* P on Si's site with added H near the interface of nitrided SiO2 on the polar faces of 4H-SiC, 5.8 Å into the 4H-SiC from interface 1 (4H-SiC Si face (0001), SiO2 nitrided): r2SCAN (remark: one site in one model; a metastable level in HSE06; the same calculation in HSE06 missed its lab check) transition level above valence band of 4H-SiC (+1/0) 0.83 eV